ZnIn2GeO6 (space group R-3) / DFT (PBE) / E_form -1.47 eV per atom
ordered W0.5Mo0.5N (space group P3m1) / LDA+SOC / calculated bandgap 0.00 eV